Calculated properties

Our DFT code (r²SCAN) predicts that GaAs grown at 1000 °C with anion share 0.67, incorporating 50% GaP and 10^19.9 beryllium atoms per cm³ has a log10 hole carrier concentration (cm-3) of 19.90, a log10 of the compensating charge density in cm⁻³ of 15.67, a log10 dopant solubility [cm^-3] of 20.42 and a solute supersaturation Δμ of -0.290 eV.
VASP (PBEsol with hybrid band edges) gives WS2 (dopant: Ta, doping density: 10^20/cm³, growth: 900 °C at anion share 0.45) a log10 hole carrier concentration (cm-3) of 18.79, a log10 dopant solubility [cm^-3] of 20.51 and a solute supersaturation Δμ of -0.415 eV.
HSE (33% exact exchange) defect energies in mass action predicts that AlAs grown at 900 °C with anion share 0.7, incorporating 45% GaAs and 10^19.55 beryllium atoms per cm³ has a log10 hole carrier concentration (cm-3) of 19.53 and a solute supersaturation Δμ of -0.0147 eV.
HSE (33% exact exchange) defect energies in mass action gives a solid solution of 28 mol% GaSb in AlSb, Zn-doped at a level of 10^19.35 cm⁻³, grown under hydrogen (10^−1 bar, 700 °C, anion share 0.4) and thermally annealed at 450 °C a log10 hole carrier concentration (cm-3) of 19.35, a log10 of the compensating charge density in cm⁻³ of 14.27 and a solute supersaturation Δμ of -0.262 eV.
VASP (PBEsol) predicts that 4H-SiC, doped with 10^18.8 cm⁻³ Al and 10^17.2 cm⁻³ Sn, grown at 1950 °C with anion share 0.4 and 10^−1 bar of hydrogen (remark: hydrogen from H2 or its compound with the anion, whichever gives it the lower chemical potential) has a log10 hole carrier concentration (cm-3) of 18.08, a log10 of the compensating charge density in cm⁻³ of 14.84 and a solute supersaturation Δμ of 0.305 eV.
Our DFT code (r²SCAN) gives 3C-SiC:Ga ([Ga] = 10^19 cm⁻³, growth temperature 2200 °C, anion share 1) a log10 hole carrier concentration (cm-3) of 18.62, an acceptor level E_A of 0.123 eV and a solute supersaturation Δμ of -0.641 eV.
Our DFT code (r²SCAN) gives a 4H-SiC sample with 10^20.7 aluminum impurity atoms per cubic centimeter, grown at an anion share of 1 and a temperature of 2200 °C a log10 hole carrier concentration (cm-3) of 20.70, an acceptor level E_A of 0.160 eV, a log10 dopant solubility [cm^-3] of 20.65 and a solute supersaturation Δμ of 0.0489 eV.
HSE (33% exact exchange) defect energies in mass action gives SnS (dopant: Na, doping density: 10^19.55/cm³, growth: 500 °C at anion share 1) a log10 hole carrier concentration (cm-3) of 19.57, a log10 of the compensating charge density in cm⁻³ of 15.16 and a solute supersaturation Δμ of -0.0736 eV.
VASP (PBEsol with hybrid band edges) gives CuI co-doped with 10^15.1 cm⁻³ Li and 10^15 cm⁻³ Cd and grown at 290 °C with an anion share of 0.85 a log10 hole carrier concentration (cm-3) of 19.10, an acceptor level E_A of 0.150 eV, a log10 of the compensating charge density in cm⁻³ of 17.45, a log10 dopant solubility [cm^-3] of 21.35 and a solute supersaturation Δμ of -0.537 eV.
Our DFT code (r²SCAN) predicts that Si, doped with 10^16 cm⁻³ In, grown at 1200 °C has a log10 hole carrier concentration (cm-3) of 15.98 and an acceptor level E_A of 0.0846 eV.
VASP (PBEsol with hybrid band edges) predicts that diamond (C), doped with 10^18.5 cm⁻³ B, grown at 1100 °C has a log10 hole carrier concentration (cm-3) of 16.11, a log10 dopant solubility [cm^-3] of 18.23 and a solute supersaturation Δμ of 0.124 eV.
HSE (33% exact exchange) defect energies in mass action predicts that a solid solution of 32 mol% GaAs in GaP, Be-doped at a level of 10^19.3 cm⁻³, grown under hydrogen (10^−1 bar, 1000 °C, anion share 0.5) and thermally annealed at 550 °C has a log10 hole carrier concentration (cm-3) of 19.30 and a solute supersaturation Δμ of -0.195 eV.
VASP (PBEsol) gives ZnTe (dopant: Cu, doping density: 10^20.7/cm³, growth: 1000 °C at anion share 1) a log10 hole carrier concentration (cm-3) of 20.66, a log10 of the compensating charge density in cm⁻³ of 18.42, a log10 dopant solubility [cm^-3] of 20.63 and a solute supersaturation Δμ of 0.0394 eV.
VASP (PBEsol with hybrid band edges) predicts that CuI grown at 350 °C with anion share 0.81, incorporating 20% CuBr and 10^16.5 sulfur atoms per cm³ has a log10 hole carrier concentration (cm-3) of 18.93, an acceptor level E_A of 0.382 eV, a log10 of the compensating charge density in cm⁻³ of 18.42, a log10 dopant solubility [cm^-3] of 19.02 and a solute supersaturation Δμ of -0.216 eV.
Our DFT code (r²SCAN) gives GaAs doped to 10^19.3 cm⁻³ with carbon and heat-treated at 400 °C following growth at 500 °C in 10^−1 bar of hydrogen with the anion chemical potential a fraction 0.2 of the way from the anion-poor to the anion-rich limit a log10 hole carrier concentration (cm-3) of 18.72 and a solute supersaturation Δμ of 1.48 eV.
VASP (PBEsol with hybrid band edges) gives niobium-doped WSe2 with a dopant concentration of 10^19.85 cm⁻³, annealed at 425 °C after growth at 900 °C, an anion share of 0.3 and a hydrogen partial pressure of 10^−3.5 bar a log10 hole carrier concentration (cm-3) of 19.07, a log10 dopant solubility [cm^-3] of 20.69 and a solute supersaturation Δμ of -0.515 eV.
VASP (PBEsol with hybrid band edges) predicts that WS2 with 40% MoS2, doped with 10^20.55 cm⁻³ Nb, grown at 1100 °C with anion share 0.85 and 10^−2 bar of hydrogen, annealed at 500 °C (remark: hydrogen from H2 or its compound with the anion, whichever gives it the lower chemical potential) has a log10 hole carrier concentration (cm-3) of 20.55, a log10 dopant solubility [cm^-3] of 20.53 and a solute supersaturation Δμ of 0.0126 eV.
Our DFT code (r²SCAN) predicts that GaSe co-doped with 10^18.05 cm⁻³ Cd and 10^20.7 cm⁻³ Te and grown at 900 °C with an anion share of 1 has a log10 hole carrier concentration (cm-3) of 17.51, a log10 of the compensating charge density in cm⁻³ of 14.36 and a solute supersaturation Δμ of 0.00176 eV.
HSE (33% exact exchange) defect energies in mass action gives zinc-doped GaAs with a dopant concentration of 10^17 cm⁻³, annealed at 600 °C after growth at 1000 °C, an anion share of 0.37 and a hydrogen partial pressure of 10^−4 bar a log10 hole carrier concentration (cm-3) of 16.98, a log10 dopant solubility [cm^-3] of 20.17 and a solute supersaturation Δμ of -1.52 eV.
Our DFT code (r²SCAN) predicts that CuInSe2 containing 10^18 P atoms/cm³, grown at 600 °C, anion richness 0.9 (0 = anion-poor, 1 = anion-rich) and copper share 0.8 has a log10 hole carrier concentration (cm-3) of 20.98, an acceptor level E_A of 0.0386 eV and a solute supersaturation Δμ of 0.393 eV.
VASP (PBEsol with hybrid band edges) gives GaSb (dopant: Cd, doping density: 10^18.5/cm³, growth: 520 °C at anion share 0.5) a log10 hole carrier concentration (cm-3) of 18.51, a log10 of the compensating charge density in cm⁻³ of 14.09 and a solute supersaturation Δμ of -0.322 eV.
Our DFT code (r²SCAN) predicts that BAs doped with beryllium (10^19.6 cm⁻³) and sulfur (10^18.6 cm⁻³) and annealed at 700 °C following growth at 900 °C in 10^−1 bar of hydrogen with anion share 0.5 has a log10 hole carrier concentration (cm-3) of 19.55, an acceptor level E_A of 0.0464 eV, a log10 dopant solubility [cm^-3] of 14.77 and a solute supersaturation Δμ of 0.446 eV.
VASP (PBEsol) predicts that GaSb grown at 500 °C with anion share 0.55, incorporating 43% GaAs and 10^19.9 zinc atoms per cm³ has a log10 hole carrier concentration (cm-3) of 19.90, a log10 of the compensating charge density in cm⁻³ of 12.3, a log10 dopant solubility [cm^-3] of 20.52 and a solute supersaturation Δμ of -0.309 eV.
VASP (PBEsol with hybrid band edges) predicts that MoS2 grown at 650 °C with anion share 0.7, incorporating 15% WS2 and 10^17.85 phosphorus atoms per cm³ has a log10 hole carrier concentration (cm-3) of 16.37, a log10 dopant solubility [cm^-3] of 16.81 and a solute supersaturation Δμ of 0.328 eV.
VASP (PBEsol with hybrid band edges) predicts that ZnSe (dopant: Li, doping density: 10^16.12/cm³, growth: 800 °C at anion share 0.9) has a log10 hole carrier concentration (cm-3) of 15.99, a log10 of the compensating charge density in cm⁻³ of 15.21 and a solute supersaturation Δμ of -0.876 eV.
VASP (PBEsol with hybrid band edges) gives annealed Zn-doped Si (Zn content 10^15.1 cm⁻³, growth temperature 1100 °C, hydrogen pressure during growth 10^−2 bar, annealing temperature 675 °C) a log10 hole carrier concentration (cm-3) of 15.00 and a solute supersaturation Δμ of -0.447 eV.
VASP (PBEsol with hybrid band edges) gives a WS2–MoS2 alloy (30% MoS2) with niobium and fluorine doping levels of 10^19.5 and 10^18 cm⁻³, respectively, grown at 900 °C (anion share 1, hydrogen pressure 10^−4 bar) and post-annealed at 550 °C (remark: hydrogen from H2 or its compound with the anion, whichever gives it the lower chemical potential) a log10 hole carrier concentration (cm-3) of 18.27, an acceptor level E_A of 0.184 eV and a solute supersaturation Δμ of 0.643 eV.
VASP (PBEsol with hybrid band edges) predicts that germanium–silicon containing 50% silicon and 10^17.1 boron atoms/cm³, grown at 900 °C in a hydrogen ambient of 10^−4 bar has a log10 hole carrier concentration (cm-3) of 17.08, an acceptor level E_A of 0.0172 eV and a solute supersaturation Δμ of -0.638 eV.
VASP (PBEsol with hybrid band edges) gives 4H-SiC, doped with 10^18.4 cm⁻³ Al, grown at 1700 °C with anion share 1 and 10^−1 bar of hydrogen, annealed at 1200 °C (remark: hydrogen from H2 or its compound with the anion, whichever gives it the lower chemical potential) a log10 hole carrier concentration (cm-3) of 16.17, a log10 of the compensating charge density in cm⁻³ of 14.01 and a solute supersaturation Δμ of -0.869 eV.
Our DFT code (r²SCAN) gives CuGaO2 containing 10^20.4 Mg atoms/cm³, grown at 670 °C, anion richness 0.4 (0 = anion-poor, 1 = anion-rich) and copper share 1 a log10 hole carrier concentration (cm-3) of 19.03, a log10 dopant solubility [cm^-3] of 21.48 and a solute supersaturation Δμ of -0.512 eV.
VASP (PBEsol with hybrid band edges) predicts that InSe, doped with 10^20 cm⁻³ Zn, grown at 600 °C with anion share 0.8 and 10^0 bar of hydrogen has a log10 hole carrier concentration (cm-3) of 15.85.
Our DFT code (r²SCAN) gives SnSe (dopant: K, doping density: 10^16.3/cm³, growth: 550 °C at anion share 1) a log10 hole carrier concentration (cm-3) of 20.12, a log10 of the compensating charge density in cm⁻³ of 14.14 and a solute supersaturation Δμ of -0.418 eV.